Simulation summary

Q: What does optPBE-vdW give for the hexagonal MgCu3Zn2 (10-10) surface (P63/mmc, no. 194) (7.2-Å-thick slab)?
A: The D(E) averaged from about 0.2 eV below to about 0.2 eV above E_F is 0.307 states/eV per atom.